Calculations on N adsorbed as a single atom on Ir(111) carrying 1.9 C5H4CH3 fragments/nm² (supercell area of 1.61 nm²) with optB88-vdW//rev-vdW-DF2 (remark: the same calculation in rev-vdW-DF2 missed its lab check on clean surfaces; the clean surface's cell may differ in width) yield a change in adsorbate binding energy from the clean surface (positive = weakened, negative = strengthened) of 0.06 eV.